First-principles data

Task: estimate the rev-vdW-DF2 result for a 6-atom Rh cluster on β-Si3N4(10-10) with 4.5 NH2 and 4.5 NH per nm² (most stable structure located, not reacted with the substrate) (remark: the same calculation in r2SCAN+rVV10 missed its lab check; an atom lies within the surface).
Answer: binding energy per atom against isolated adatoms (positive if bound) 1.65 eV, energy per atom relative to the bulk metal 2.12 eV, binding energy per atom against free atoms (positive if bound) 3.99 eV, energy to split into adsorbed clusters of 4 and 2 atoms 3.23 eV and energy to split into adsorbed clusters of 3 and 3 atoms 4.19 eV

Q: What does r2SCAN+rVV10 give for Ti(0001)-supported Sn5 cluster (most stable structure located, not reacted with the substrate) (remark: this method missed its lab check; the slab's magnetism may be an artefact)?
A: The binding energy per atom against isolated adatoms (positive if bound) is 0.11 eV, the energy to detach one atom as an isolated adatom is 0.11 eV, the binding energy per atom against free atoms (positive if bound) is 4.43 eV and the energy to split into adsorbed clusters of 3 and 2 atoms is 0.01 eV.

Q: What does RPBE give for a 3-atom Sn cluster on Cu(111) (lowest form found, unreacted with the surface) (remark: the same calculation in r2SCAN+rVV10 missed its lab check)?
A: The binding energy per atom against isolated adatoms (positive if bound) is 0.26 eV, the energy to detach one atom as an isolated adatom is 0.44 eV and the binding energy per atom against free atoms (positive if bound) is 3.09 eV.

Task: estimate the PBEsol result for homoepitaxial Pt cluster of 5 atoms on Pt(111) (most stable structure located, not reacted with the substrate) (remark: the same calculation in r2SCAN+rVV10 missed its lab check).
Answer: binding energy per atom against isolated adatoms (positive if bound) 0.58 eV, energy to detach one atom as an isolated adatom 1.05 eV, energy per atom relative to the bulk metal 0.84 eV and energy to split into adsorbed clusters of 3 and 2 atoms 1.20 eV

Task: estimate the r2SCAN+rVV10 result for antimony cluster (n = 6) on a bare TiN(100) substrate (most stable structure located, not reacted with the substrate) (remark: this method missed its lab check).
Answer: binding energy per atom against isolated adatoms (positive if bound) 0.15 eV, energy to detach one atom as an isolated adatom -0.04 eV, binding energy per atom against free atoms (positive if bound) 2.83 eV, energy to split into adsorbed clusters of 4 and 2 atoms 0.18 eV and energy to split into adsorbed clusters of 3 and 3 atoms 0.04 eV

Task: estimate the PBEsol result for Al(111)-supported W6 cluster (most stable structure located, not reacted with the substrate) (remark: the same calculation in r2SCAN+rVV10 missed its lab check; rests on an intact structure that is metastable against reacting with the surface).
Answer: binding energy per atom against isolated adatoms (positive if bound) 2.23 eV, energy to detach one atom as an isolated adatom 2.96 eV, energy per atom relative to the bulk metal 2.25 eV, binding energy per atom against free atoms (positive if bound) 6.89 eV and energy to split into adsorbed clusters of 3 and 3 atoms 2.64 eV

Q: What does PBEsol give for a cluster of 2 tungsten atoms on the (100) face of silicon (2×1 reconstruction), with one NH2 and one H coadsorbed on every dimer and all NH2 lined up on one side of the row (best structure found, including reacted configurations) (remark: the same calculation in r2SCAN+rVV10 missed its lab check; an atom lies within the surface; may include a change of the surface itself; includes the cost of raising sunken adatoms to the surface; it reacts with the surface, and a lower structure may well be missing)?
A: The binding energy per atom against isolated adatoms (positive if bound) is 0.65 eV.

Q: What does rev-vdW-DF2 give for a 5-atom Ag cluster on α-cristobalite SiO2(101) with 4.9 single silanols per nm² (lowest form found, unreacted with the surface) (remark: the same calculation in r2SCAN+rVV10 missed its lab check)?
A: The binding energy per atom against isolated adatoms (positive if bound) is 1.23 eV, the energy per atom relative to the bulk metal is 1.31 eV, the binding energy per atom against free atoms (positive if bound) is 1.46 eV and the energy to split into adsorbed clusters of 3 and 2 atoms is 1.25 eV.

Q: What does HSE06+D3(BJ)//r2SCAN+rVV10 give for Mn_6 on monolayer h-BN (most stable structure located, not reacted with the substrate) (remark: the same calculation in r2SCAN+rVV10 missed its lab check)?
A: The binding energy per atom against isolated adatoms (positive if bound) is 0.69 eV, the binding energy per atom against free atoms (positive if bound) is 1.00 eV and the energy to split into adsorbed clusters of 4 and 2 atoms is 2.23 eV.

Task: estimate the RPBE result for tungsten cluster (n = 6) on a bare ZrN(100) substrate (most stable structure located, not reacted with the substrate) (remark: the same calculation in r2SCAN+rVV10 missed its lab check; the program warned about an electronic state).
Answer: binding energy per atom against isolated adatoms (positive if bound) 2.06 eV, energy to detach one atom as an isolated adatom 2.55 eV, energy per atom relative to the bulk metal 2.07 eV, binding energy per atom against free atoms (positive if bound) 5.59 eV, energy to split into adsorbed clusters of 4 and 2 atoms 3.24 eV and energy to split into adsorbed clusters of 3 and 3 atoms 4.69 eV

Q: What does PBEsol give for a 6-atom iridium cluster supported on bare β-Mo2N(001) (most stable structure located, not reacted with the substrate) (remark: the same calculation in r2SCAN+rVV10 missed its lab check; rests on an intact structure that is metastable against reacting with the surface; the flat form isn't level)?
A: The binding energy per atom against isolated adatoms (positive if bound) is 0.26 eV, the energy to detach one atom as an isolated adatom is 0.50 eV, the energy per atom relative to the bulk metal is 0.90 eV, the binding energy per atom against free atoms (positive if bound) is 7.47 eV, the energy to split into adsorbed clusters of 4 and 2 atoms is 1.62 eV and the energy to split into adsorbed clusters of 3 and 3 atoms is 1.48 eV.

Q: What does rev-vdW-DF2 give for a cluster of 3 Pt atoms on a single layer of 1T-SnS2 (best structure found, including reacted configurations) (remark: the same calculation in r2SCAN+rVV10 missed its lab check; it reacts with the surface, and a lower structure may well be missing)?
A: The binding energy per atom against isolated adatoms (positive if bound) is 0.62 eV and the energy per atom relative to the bulk metal is 0.23 eV.

Task: estimate the rev-vdW-DF2 result for monolayer MoS2 with an adsorbed Ti_5 cluster (most stable structure located, not reacted with the substrate) (remark: the same calculation in r2SCAN+rVV10 missed its lab check; rests on an intact structure that is metastable against reacting with the surface).
Answer: binding energy per atom against isolated adatoms (positive if bound) 1.34 eV, energy to detach one atom as an isolated adatom 1.78 eV, energy per atom relative to the bulk metal 1.32 eV, binding energy per atom against free atoms (positive if bound) 4.06 eV and energy to split into adsorbed clusters of 3 and 2 atoms 1.29 eV

Task: estimate the rev-vdW-DF2 result for manganese cluster (n = 3) on a bare AlN(10-10) substrate (most stable structure located, not reacted with the substrate) (remark: the same calculation in r2SCAN+rVV10 missed its lab check; the flat form isn't level).
Answer: binding energy per atom against isolated adatoms (positive if bound) 0.33 eV, energy to detach one atom as an isolated adatom 0.42 eV and binding energy per atom against free atoms (positive if bound) 2.43 eV

Q: What does PBEsol give for Mo6 cluster adsorbed on clean alpha-Al2O3(0001) (most stable structure located, not reacted with the substrate) (remark: the same calculation in r2SCAN+rVV10 missed its lab check)?
A: The binding energy per atom against isolated adatoms (positive if bound) is 3.19 eV, the energy per atom relative to the bulk metal is 2.34 eV, the binding energy per atom against free atoms (positive if bound) is 4.78 eV, the energy to split into adsorbed clusters of 4 and 2 atoms is 4.01 eV and the energy to split into adsorbed clusters of 3 and 3 atoms is 3.61 eV.

Q: What does RPBE give for an adsorbed cobalt cluster of 4 atoms on clean distorted cubic TaN(100) (most stable structure located, not reacted with the substrate) (remark: the same calculation in r2SCAN+rVV10 missed its lab check; a soft, vacancy-free slab, unlike the real crystal; the flat form isn't level)?
A: The binding energy per atom against isolated adatoms (positive if bound) is 0.60 eV, the energy to detach one atom as an isolated adatom is 0.96 eV, the energy per atom relative to the bulk metal is 1.25 eV, the binding energy per atom against free atoms (positive if bound) is 3.11 eV and the energy to split into adsorbed clusters of 2 and 2 atoms is 1.12 eV.

Task: estimate the r2SCAN+rVV10 result for a cluster of 3 Pt atoms on a single layer of 1T-HfS2 (best structure found, including reacted configurations) (remark: this method missed its lab check; it reacts with the surface, and a lower structure may well be missing).
Answer: binding energy per atom against isolated adatoms (positive if bound) 0.23 eV, energy per atom relative to the bulk metal 1.25 eV and binding energy per atom against free atoms (positive if bound) 4.86 eV

Task: estimate the PBEsol result for Pd_2 supported on the 0.25 ML (2×2) phase of hcp-bound O on Ru(0001) (most stable structure located, not reacted with the substrate) (remark: the same calculation in r2SCAN+rVV10 missed its lab check).
Answer: binding energy per atom against isolated adatoms (positive if bound) 0.06 eV, energy to detach one atom as an isolated adatom 0.12 eV, energy per atom relative to the bulk metal 0.71 eV and binding energy per atom against free atoms (positive if bound) 3.73 eV

Task: estimate the PBEsol result for gold cluster (n = 6) on a bare TaC(100) substrate (most stable structure located, not reacted with the substrate) (remark: the same calculation in r2SCAN+rVV10 missed its lab check; a larger cell may hold a lower, longer shape).
Answer: binding energy per atom against isolated adatoms (positive if bound) 0.42 eV, energy to detach one atom as an isolated adatom 0.58 eV, energy per atom relative to the bulk metal 0.49 eV, binding energy per atom against free atoms (positive if bound) 3.25 eV, energy to split into adsorbed clusters of 4 and 2 atoms 1.08 eV and energy to split into adsorbed clusters of 3 and 3 atoms 1.11 eV

Task: estimate the r2SCAN+rVV10 result for monolayer MoSe2 with an adsorbed Mo_5 cluster (most stable structure located, not reacted with the substrate) (remark: this method missed its lab check).
Answer: binding energy per atom against isolated adatoms (positive if bound) 2.05 eV, energy per atom relative to the bulk metal 2.97 eV and binding energy per atom against free atoms (positive if bound) 3.01 eV

Task: estimate the HSE06+D3(BJ)//r2SCAN+rVV10 result for platinum cluster (n = 4) on a bare GaN(10-10) substrate (most stable structure located, not reacted with the substrate) (remark: the same calculation in r2SCAN+rVV10 missed its lab check).
Answer: binding energy per atom against isolated adatoms (positive if bound) 0.59 eV, binding energy per atom against free atoms (positive if bound) 4.40 eV and energy to split into adsorbed clusters of 2 and 2 atoms 1.48 eV

Q: What does PBEsol give for a 3-atom Sn cluster on bare MgO(100) (lowest form found, unreacted with the surface) (remark: the same calculation in r2SCAN+rVV10 missed its lab check)?
A: The binding energy per atom against isolated adatoms (positive if bound) is 1.18 eV and the energy to detach one atom as an isolated adatom is 1.46 eV.

Q: What does rev-vdW-DF2 give for a 3-atom Ir cluster on bare bixbyite In2O3(111) (best structure found, including reacted configurations) (remark: the same calculation in r2SCAN+rVV10 missed its lab check; it reacts with the surface, and a lower structure may well be missing)?
A: The binding energy per atom against isolated adatoms (positive if bound) is 0.86 eV, the energy per atom relative to the bulk metal is 2.03 eV and the binding energy per atom against free atoms (positive if bound) is 5.68 eV.

Task: estimate the r2SCAN+rVV10 result for a 2-atom Co cluster on bare GaAs(110) (lowest form found, including any reaction with the surface) (remark: this method missed its lab check; an atom lies within the surface; it reacts with the surface, and a lower structure may well be missing).
Answer: binding energy per atom against isolated adatoms (positive if bound) 0.36 eV and binding energy per atom against free atoms (positive if bound) 3.46 eV

Task: estimate the PBEsol result for Ta(110)-supported Pd4 cluster (most stable structure located, not reacted with the substrate) (remark: the same calculation in r2SCAN+rVV10 missed its lab check).
Answer: binding energy per atom against isolated adatoms (positive if bound) 0.07 eV, energy to detach one atom as an isolated adatom 0.13 eV, energy per atom relative to the bulk metal -1.00 eV, binding energy per atom against free atoms (positive if bound) 5.44 eV and energy to split into adsorbed clusters of 2 and 2 atoms 0.20 eV

Q: What does PBEsol give for monolayer WS2 with an adsorbed Ta_6 cluster (most stable structure located, not reacted with the substrate) (remark: the same calculation in r2SCAN+rVV10 missed its lab check; rests on an intact structure that is metastable against reacting with the surface)?
A: The binding energy per atom against isolated adatoms (positive if bound) is 3.55 eV, the energy to detach one atom as an isolated adatom is 5.00 eV, the energy per atom relative to the bulk metal is 2.60 eV, the binding energy per atom against free atoms (positive if bound) is 6.34 eV and the energy to split into adsorbed clusters of 3 and 3 atoms is 5.29 eV.

Q: What does r2SCAN+rVV10 give for Co(0001)-supported Pd3 cluster (most stable structure located, not reacted with the substrate) (remark: this method missed its lab check)?
A: The binding energy per atom against isolated adatoms (positive if bound) is 0.27 eV, the energy to detach one atom as an isolated adatom is 0.49 eV and the binding energy per atom against free atoms (positive if bound) is 4.16 eV.

Q: What does PBEsol give for a 5-atom Cu cluster on Ag(111) (lowest form found, unreacted with the surface) (remark: the same calculation in r2SCAN+rVV10 missed its lab check)?
A: The binding energy per atom against isolated adatoms (positive if bound) is 0.45 eV, the energy to detach one atom as an isolated adatom is 0.68 eV, the energy per atom relative to the bulk metal is 0.87 eV, the binding energy per atom against free atoms (positive if bound) is 3.20 eV and the energy to split into adsorbed clusters of 3 and 2 atoms is 1.11 eV.

Q: What does RPBE give for In_5 supported on bare W2N(001) with the tetragonal β-Mo2N structure (most stable structure located, not reacted with the substrate) (remark: the same calculation in r2SCAN+rVV10 missed its lab check; the surface is metastable, as it has a lower form)?
A: The binding energy per atom against isolated adatoms (positive if bound) is 0.01 eV, the energy to detach one atom as an isolated adatom is 0.04 eV, the binding energy per atom against free atoms (positive if bound) is 2.51 eV and the energy to split into adsorbed clusters of 3 and 2 atoms is 0.28 eV.

Task: estimate the r2SCAN+rVV10 result for a 6-atom Mn cluster on monolayer WSe2 (lowest form found, unreacted with the surface) (remark: this method missed its lab check; the program warned about an electronic state).
Answer: binding energy per atom against isolated adatoms (positive if bound) 1.05 eV, energy to detach one atom as an isolated adatom 1.22 eV, binding energy per atom against free atoms (positive if bound) 1.58 eV, energy to split into adsorbed clusters of 4 and 2 atoms 1.85 eV and energy to split into adsorbed clusters of 3 and 3 atoms 1.72 eV